DFT results

- RbAlO2 (I-42d): mBEEF hole mass (harmonic mean over directions) 1.933 m_e
- Rb2MgSnSe4 (I-4): DFT (PBEsol) hole mass (harmonic mean over directions) 0.705 m_e